Computed values

the reaction AlCl2I* → AlCl2* + I* on Al-terminated D023-ZrAl3(110) by r2SCAN+rVV10//rev-vdW-DF2 (remark: this method puts whole depositions too far uphill) => surface reaction energy ΔE, each adsorbate in its own cell -0.09 eV
aqueous conversion of [Sb(O2)(OH)5]²⁻ (octahedral, singlet, ligand bound by 1 O) to [SbO(HO2)(OH)4]²⁻ (octahedral, singlet, ligand bound by 1 O, protonated at O), balanced by liquid water; ligand, in any protonation state: peroxide by r2SCAN-D4/SMD//B3LYP-D4 with no outer waters (remark: not checked against measurements) => standard Gibbs energy change (ΔG°, 25 °C) -1.1 kJ/mol
sapphire (alumina), hafnium-hafnium pair (Hf_Al–Hf_Al), charge 0, spin 1, about Ci symmetry, nucleus: Al with 6 O at 1.84 to 2.01 Å, 3.57 Å from the atom with the most spin, mean of 2 alike by DD-PBE0 on HSE06 geometries (remark: the ground state is unsure) => ²⁷Al quadrupolar coupling constant -4.84 MHz, N↑ − N↓ in the atom's Voronoi cell 0.003 electrons
W/o-ZrO₂/W stack in short circuit ((001)-oriented Pca2_1 film, (110)-oriented metal), 8 cation planes thick, bcc W strained to fit the film, abrupt single-domain model, polarization counted from cubic fluorite, with 1/2 O added and 1/2 H added for each outermost cation at its top interface, polarized away from the top interface, at the interface that the polarization points toward by r2SCAN+rVV10 (remark: not checked against measurements) => vertical distance between the outermost film cations and the electrode's surface plane 2.55 Å, rumpling of the electrode's first atomic plane 0.34 Å, Bader charge per unit area of the electrode half nearer the interface -0.02 e/nm², average net charge on the film's outermost oxygen atoms from Bader analysis -1.26 e, max. height of film O above the film's terminating cation layer 0.93 Å
Ge dangling bond bonded to two Si atoms and one Ge atom near the interface between SiO₂ and fully relaxed Si₀.₇₅Ge₀.₂₅(001), 1.4 Å into the Si0.75Ge0.25 from interface 1, total charge 0, reaction: Ge• + H2O → Ge-OH + H by hybrid DFT (HSE06) (remark: one path at one site in one model; the bonds that change differ from those named; the released atom ends up bonded, not free; the products have a lower arrangement; not checked against measurements) => E_FS relative to neutral DB + H₂O(g) 1.11 eV
shorted capacitor of polar (Pca21) Hf0.5Zr0.5O2 (001) on Ti-ended TiN(111) and under Au(111), 8 cation planes thick, ordered alloy, rock-salt TiN and fcc Au strained to fit the film, abrupt single-domain model, polarization counted from cubic fluorite, polarized toward the top interface by spin-polarized r2SCAN+rVV10 on geometries relaxed without spin (remark: the same calculation in HSE06 missed its lab check; an electrode reconstructed) => electron Schottky barrier height with polarization pointing away from the interface 1.31 eV, electron barrier Φ_e at the interface with positive bound polarization charge 3.48 eV, hole injection barrier at the electrode from which the polarization points away 3.40 eV, depth of the valence-band maximum below the electrode Fermi level (P toward the interface) 1.23 eV
ZnO (space group P6_3mc) doped with 5.9×10²⁰ cm⁻³ of P replacing 1.39% of the Zn atoms, non-SOC calculation, ordered array of charge-neutral dopants, undoped r2SCAN cell parameters, dopant point group 3m by DFT (r2SCAN) (remark: the same calculation in HSE06 missed its lab check) => theoretical doping-induced band gap change between the host-like band edges -0.108 eV
(10-10)-oriented molybdenum monocarbide surface in #187, stepped WC-type slab (17.7 Å thick, 5.64 × 5.82 Å lateral cell), one of its two surfaces, Mo at 0.67 Å depth below the top atom by DFT (r2SCAN) => Bader effective charge Q 1.29 e, closest Mo-C contact 2.054 Å
Ag segregated at the Σ5 (310)[001] symmetric tilt grain boundary in fcc Ir, A = 0.94 nm² per solute by RPBE (remark: the same calculation in r2SCAN missed its lab check) => segregation energy at the most stable site, relative to a substitutional site in bulk Ir (negative = favorable segregation) -1.01 eV
titanium monosilicide in #62, one I atom captured by the Si monovacancy, I adjacent to 7 Ti and 3 Si by DFT (r2SCAN) => net Bader charge of iodine -1.03 e, QTAIM atomic basin volume of I 24.0 Å3
amorphous In-Ga-Zn oxide (In:Ga:Zn = 2:1:1), In atom (bonded to 6 O; 3.75 Å from the defect) at an O vacancy with one H 3.4 Å away (charge -1; as H on metal; the missing O was bonded to 3 In and 1 Zn; the metals nearest to the vacant site are Ga at 1.6 Å, In at 1.7 Å, In at 2.4 Å, Zn at 3.0 Å and In at 3.6 Å) by DFT (r2SCAN) (remark: not checked against measurements; a learned potential made the glass; metals trap two of the electrons, and in HSE06 such forms are almost never as stable as charge +1; without the cell's charged background, about 0.2 eV higher per unit of positive charge; with the core hole its sign may differ) => initial-state indium 1s core-electron binding energy minus its mean value in the film without defects -0.14 eV, ΔE_B(In 1s, initial state) with respect to the same site in the defect-free cell -0.09 eV
addition channel of the gas-phase WOCl₄ + HCOOH reaction leading to W(HCOO)(OH)Cl₄ by transition-state theory with Eckart tunneling on r2SCAN-D4//ωB97X-D3(BJ) (remark: not checked against measurements; may be far slower at low pressure) => log10 of the bimolecular rate constant in cm³/(molecule·s) at 100 °C (high-pressure limit) -19.0, log10 of the bimolecular rate constant in cm³/(molecule·s) at 200 °C (high-pressure limit) -18.0, log10 of the bimolecular rate constant in cm³/(molecule·s) at 300 °C (high-pressure limit) -17.2, log10 of the bimolecular rate constant in cm³/(molecule·s) at 400 °C (high-pressure limit) -16.7
clean monoclinic HfO₂(001) slab, C atom (in C2H6N; bonded to 3 H and N; one of 2 alike) of reacted SiH(NMe2)3 (split into C4H13N2Si (on Hf and O) and C2H6N (on Hf)), θ = 0.95 nm⁻² by r2SCAN+rVV10 (remark: the surface is metastable, as it has a lower form; other products may be lower) => smallest bonded C–H distance 1.09 Å, maximum C–H bond length 1.10 Å, r(C-N) 1.45 Å, vertical distance above the highest heavy atom of the adsorbate-free surface 2.1 Å
atomic N on N-precovered (4.4 nm⁻²) Al/Co-terminated CoAl(110), supercell area of 0.91 nm² by rev-vdW-DF2 (remark: the program warned about an electronic state; the layer rearranges into a higher form than its reference, and a lower one may exist) => total net Bader charge summed over the adsorbate atoms -1.72 e, ΔWF on adsorption 0.14 eV, maximum harmonic vibrational wavenumber of the adsorbate 646 cm-1
amorphous In-Zn-O with In:Zn = 1:3, O atom (bonded to 2 In and 2 Zn; to 1 In and 2 Zn without the defect; 3.99 Å from the defect) at an O vacancy holding two H (charge 0; as two H on metals; the missing O was bonded to 1 In and 3 Zn; nearest metals In at 2.0 Å, Zn at 2.1 Å, Zn at 2.1 Å, Zn at 2.3 Å and In at 3.3 Å) by DFT (r2SCAN) (remark: not checked against measurements; a learned potential made the glass; with the core hole its sign may differ) => initial-state oxygen 1s core-electron binding energy minus its mean value in the film without defects -0.35 eV, ΔE_B(O 1s, initial state) with respect to the same site in the defect-free cell -0.03 eV
Mg and Si co-doped wurtzite GaN (8.33% and 8.33% of cation sites, respectively), single-domain (0001) epitaxial film, +2% biaxial strain, alloy modeled by one Ga₄₀Mg₄Si₄N₄₈ SQS by DFT (LDA) (remark: not checked against measurements) => second-order elastic constant C11 318 GPa, second-order elastic constant C12 104 GPa, second-order elastic constant C13 93 GPa, second-order elastic constant C33 342 GPa, second-order elastic constant C44 96 GPa